Simulation summary

When ReS6Ta3 (No. 182) is calculated with DFT-r2SCAN, the energy above competing phases is 42 meV/atom and the states at Fermi level is 0.03 per eV per atom.

When CrNaO4P (No. 15) is calculated with r2SCAN+U+rVV10, the energy above competing phases is 38 meV/atom.

When FeNbO4 (No. 18) is calculated with r2SCAN+rVV10, the energy above competing phases is 29 meV/atom.

When B2Ca5MgN6 (No. 65) is calculated with DFT-r2SCAN, the energy above competing phases is 50 meV/atom.

When BaRaS4Si (No. 62) is calculated with r2SCAN+rVV10, the energy above competing phases is 15 meV/atom.

When FeNaO6Te2 (No. 14) is calculated with DFT-r2SCAN, the energy above competing phases is 30 meV/atom.

We ran r2SCAN+U on MnO4Re (No. 12) and found that its energy above competing phases is -7 meV/atom.

We ran DFT-r2SCAN on Be2Co2Pt (No. 139) and found that its energy above competing phases is 77 meV/atom and its states at Fermi level is 0.58 per eV per atom.

When Mn2O6V (No. 136) is calculated with r2SCAN+U, the energy above competing phases is 16 meV/atom.

When Mn2O5S (No. 141) is calculated with r2SCAN+U, the energy above competing phases is 57 meV/atom.

We ran DFT-r2SCAN on O4RhV (No. 4) and found that its energy above competing phases is -36 meV/atom.

When Br5CsI2Mo2 (No. 141) is calculated with r2SCAN+U+rVV10, the energy above competing phases is 82 meV/atom.